First-principles data

Co1 Si1 Zr1 (Pnma, #62), Ti_Zr defect, sublattice concentration 1/8 by rev-vdW-DF2 => density of states within about 0.4 eV of the Fermi level 0.717 states/eV per atom
YCo2Ga2 (I4/mmm), (100) surface, 4.0 Å film by PBEsol+SOC => surface energy 1.64 J/m2